formula	system	theory	remark	result
a-Ga-Zn-O (cation ratio Ga:Zn = 1:2)	Zn atom (bonded to 4 O at 1.91 to 2.10 Å), defect-free, quenched sample 6	r²SCAN with semicore states	such values missed their lab check; a learned potential made the glass	⁶⁷Zn NQCC (C_Q) 19.4 MHz
amorphous multicomponent oxide with In, Ga and Zn cations in a mole ratio of 1:3:6	Zn atom (bonded to 4 O; 3.56 Å from the defect) at an O vacancy holding two H (charge +2; as one H on metal and a hydroxyl; the missing O was bonded to 4 Zn; nearest metals Zn at 1.8 Å, Zn at 2.1 Å, Zn at 2.7 Å, Zn at 2.9 Å and Ga at 3.5 Å)	r2SCAN	such values missed their lab check; a learned potential made the glass	⁶⁷Zn NQCC (C_Q) 17.0 MHz; asymmetry parameter η of the electric field gradient tensor 0.43
amorphous multicomponent oxide with In, Ga and Zn cations in a mole ratio of 2:1:3	Zn atom (bonded to 3 O; to 4 O without the defect; 1.88 Å from the defect) at an O vacancy (charge 0; the missing O was bonded to 2 In, 1 Ga and 1 Zn; nearest metals In at 1.7 Å, Zn at 1.9 Å, Ga at 2.1 Å, In at 2.7 Å and Zn at 3.7 Å)	r2SCAN	such values missed their lab check; a learned potential made the glass	⁶⁷Zn NQCC (C_Q) 21.2 MHz; asymmetry parameter η of the electric field gradient tensor 0.79
a-In-Zn-O (cation ratio In:Zn = 1:5)	Zn atom (bonded to 4 O; 3.32 Å from the defect) at interstitial H (charge -1; as H on metal; nearest metals Zn at 1.6 Å, Zn at 1.7 Å, Zn at 2.4 Å, Zn at 2.5 Å and In at 3.1 Å)	HSE06 on r²SCAN geometries	such values missed their lab check; a learned potential made the glass; usually not the lowest form at this charge; the sign means little, as η is near 1	⁶⁷Zn NQCC (C_Q) 26.0 MHz